DFT results

Crystal, Symmetry, Functional, V/N [Å³ per atom]
Sn2TeSe6, C2/m, HSE06+D3, 27.3
CuLa2Si, R3m, DFT (PBEsol), 22.1